With PBEsol, we obtain for In2GeBr2I2 in C2/m a volume of 33.1 Å³ per atom.
Calculations on Rb2LuAgCl6 in Fm-3m with TM yield a volume of 28.5 Å³ per atom.
With LDA, we obtain for Si4GeSn3 in Pmm2 (at 1 GPa) a volume of 24.7 Å³ per atom.
Calculations on LaRa2SbO6 in R-3 with r2SCAN (remark: doubtful) yield a volume of 16.7 Å³ per atom.